Simulation summary

Q: What does LAK with a full core hole on r²SCAN geometries give for an O atom (neighbours In at 2.08 Å (which has 5 O), In at 2.11 Å (5 O), In at 2.14 Å (6 O)) in amorphous InGaZnO4 (defect-free, quenched sample 4, 1 eV broadening, energy scale calibrated to ZnO's measured peak) (remark: such values missed their lab check; a learned potential made the glass)?
A: The rising-edge energy at 0.25 Mb in the O K-edge absorption spectrum is 531.11 eV, the center of gravity of the O K-edge absorption from 528 to 548 eV is 537.96 eV, the position of the 1st of 3 absorption peaks at the O K edge is 532.7 eV, the energy of the 2nd of 3 maxima in the oxygen K-edge X-ray absorption spectrum is 537.0 eV and the oxygen K-edge NEXAFS peak position (3rd peak out of 3) is 542.1 eV.